Sc2Ir5ZnB2 (space group P4/mbm); r²SCAN; imaginary part of the interband dielectric function at 0.5 eV: 28; imaginary part of the interband dielectric function at 0.75 eV: 11; imaginary part of the interband dielectric function at 1 eV: 16; imaginary part of the interband dielectric function at 1.25 eV: 19; imaginary part of the interband dielectric function at 1.5 eV: 21; imaginary part of the interband dielectric function at 2 eV: 22
FeZn3 (space group Pm-3m, #221); r²SCAN; imaginary part of the interband dielectric function at 3 eV: 13; imaginary part of the interband dielectric function at 5 eV: 10
YPtGa2Al4 (space group P4/mmm); r²SCAN; imaginary part of the interband dielectric function at 0.5 eV: 37; imaginary part of the interband dielectric function at 0.75 eV: 43; imaginary part of the interband dielectric function at 1 eV: 32; imaginary part of the interband dielectric function at 1.25 eV: 29; imaginary part of the interband dielectric function at 1.5 eV: 26; imaginary part of the interband dielectric function at 2 eV: 22
Pd15Sn4Sb (space group P4/mmm, #123); r²SCAN; imaginary part of the interband dielectric function at 3 eV: 12; imaginary part of the interband dielectric function at 5 eV: 6.2
Ca2TaPt3Ge4 (space group P-4m2); r²SCAN; imaginary part of the interband dielectric function at 3 eV: 9.8; imaginary part of the interband dielectric function at 5 eV: 9.2
BaCaAgAu (space group Amm2, #38); r²SCAN; imaginary part of the interband dielectric function at 3 eV: 4.6; imaginary part of the interband dielectric function at 5 eV: 4.6
Ca2Ag2Zn (space group P4/mbm, #127); r²SCAN; imaginary part of the interband dielectric function at 3 eV: 3.1; imaginary part of the interband dielectric function at 5 eV: 3.2
PdPtAg (space group P3m1); r²SCAN; imaginary part of the interband dielectric function at 0.5 eV: 61; imaginary part of the interband dielectric function at 0.75 eV: 53; imaginary part of the interband dielectric function at 1 eV: 41; imaginary part of the interband dielectric function at 1.25 eV: 30; imaginary part of the interband dielectric function at 1.5 eV: 24; imaginary part of the interband dielectric function at 2 eV: 15
Ti2AuGa2 (space group P4/mbm); r²SCAN; imaginary part of the interband dielectric function at 0.5 eV: 53; imaginary part of the interband dielectric function at 0.75 eV: 33; imaginary part of the interband dielectric function at 1 eV: 31; imaginary part of the interband dielectric function at 1.25 eV: 24; imaginary part of the interband dielectric function at 1.5 eV: 23; imaginary part of the interband dielectric function at 2 eV: 23
La2Rh3CuP4 (space group P-4m2, #115); r²SCAN; imaginary part of the interband dielectric function at 0.5 eV: 62; imaginary part of the interband dielectric function at 0.75 eV: 37; imaginary part of the interband dielectric function at 1 eV: 25; imaginary part of the interband dielectric function at 1.25 eV: 23; imaginary part of the interband dielectric function at 1.5 eV: 17; imaginary part of the interband dielectric function at 2 eV: 10
Sc3Cu8Zn (space group R3m, #160); r²SCAN; imaginary part of the interband dielectric function at 3 eV: 12; imaginary part of the interband dielectric function at 5 eV: 7.7
Pd2Se3 (space group R-3c); r²SCAN; imaginary part of the interband dielectric function at 0.5 eV: 90; imaginary part of the interband dielectric function at 0.75 eV: 58; imaginary part of the interband dielectric function at 1 eV: 34; imaginary part of the interband dielectric function at 1.25 eV: 24; imaginary part of the interband dielectric function at 1.5 eV: 20; imaginary part of the interband dielectric function at 2 eV: 21
HfPd2Zn3 (space group P6/mmm); r²SCAN; imaginary part of the interband dielectric function at 0.5 eV: 76; imaginary part of the interband dielectric function at 0.75 eV: 40; imaginary part of the interband dielectric function at 1 eV: 25; imaginary part of the interband dielectric function at 1.25 eV: 25; imaginary part of the interband dielectric function at 1.5 eV: 23; imaginary part of the interband dielectric function at 2 eV: 12
SrCu2In5 (space group Immm, #71); r²SCAN; imaginary part of the interband dielectric function at 0.5 eV: 47; imaginary part of the interband dielectric function at 0.75 eV: 52; imaginary part of the interband dielectric function at 1 eV: 43; imaginary part of the interband dielectric function at 1.25 eV: 53; imaginary part of the interband dielectric function at 1.5 eV: 45; imaginary part of the interband dielectric function at 2 eV: 29
ZrPdGa5 (space group P4/mmm, #123); r²SCAN; imaginary part of the interband dielectric function at 0.5 eV: 69; imaginary part of the interband dielectric function at 0.75 eV: 43; imaginary part of the interband dielectric function at 1 eV: 29; imaginary part of the interband dielectric function at 1.25 eV: 22; imaginary part of the interband dielectric function at 1.5 eV: 21; imaginary part of the interband dielectric function at 2 eV: 24
CaIn6Sn5 (space group Immm); r²SCAN; imaginary part of the interband dielectric function at 3 eV: 8.1; imaginary part of the interband dielectric function at 5 eV: 1.8